Simulation summary

AlN, complex of a N-site vacancy and a Mg-for-Al substitution, lowest-energy structure taken separately for each charge | HSE06 (remark: not checked against measurements) | (2+/+) charge transition level above the VBM: 1.23 eV | pressure derivative of the (+2/+1) level position above the valence-band maximum: -28 meV/GPa | pressure coefficient of EC − ε(+2/+1): 72 meV/GPa
bixbyite In2O3, As-for-O substitution | r2SCAN with HSE06 band edges (remark: an unsure finite-size correction; a charge may not be stable; the host's gap may be too narrow; this method missed its lab check) | (5+/4+) charge transition level above the VBM: 1.41 eV | (5+/4+) charge transition level below the CBM: 1.19 eV | (4+/3+) charge transition level above the VBM: 1.51 eV | (4+/3+) charge transition level below the CBM: 1.10 eV
cubic SrTiO3 (space group Pm-3m), La on Sr's site | DD-RSH-CAM (remark: less sure for a partly filled d or f shell; this method missed its lab check) | (+/0) charge transition level above the VBM: 3.96 eV | (+/0) charge transition level below the CBM: 0.31 eV
C (space group Fd-3m), monovacancy, total spin moment of 0 μB in the 0 charge state and 1 μB in the -1 charge state, with a metastable structure in the -1 charge state | r2SCAN (remark: the spin is unsure; may be a broken-symmetry spin state; this method missed its lab check) | (0/-) charge transition level above the VBM: 2.10 eV | (0/-) charge transition level below the CBM: 2.26 eV
N on S's site in free-standing monolayer 1T-SnS2 | HSE06 (remark: such values missed their lab check) | (0/-) charge transition level above the VBM: 1.57 eV | (0/-) charge transition level below the CBM: 0.95 eV | (0/-1) charge transition level relative to the vacuum level: -5.87 eV
CuAu-ordered Ga0.5Al0.5As (space group P-4m2), Cu-for-Ga substitution, alloy with an ordered atomic arrangement | G0W0@r2SCAN + r2SCAN relaxation energies (remark: less sure for a partly filled d or f shell; not converged with the cell's size; not checked against measurements) | (-/2-) charge transition level above the VBM: 0.93 eV
ordered InAs0.25P0.75 (space group P-43m), Ta interstitial defect, alloy with an ordered atomic arrangement | r2SCAN+rVV10 with HSE06 band edges (remark: a lower state may be missing; spin-orbit coupling matters here, and is left out; less sure for a partly filled d or f shell; a charge may not be stable; an unsure finite-size correction) | (5+/4+) charge transition level above the VBM: 0.22 eV | (5+/4+) charge transition level below the CBM: 0.93 eV
wurtzite BeO (space group P63mc), interstitial B | HSE06 (remark: a lower state may be missing; the guest may have taken a host atom's site; the host's gap may be too narrow; this method missed its lab check) | (3+/+) charge transition level above the VBM: 4.60 eV | (3+/+) charge transition level below the CBM: 4.96 eV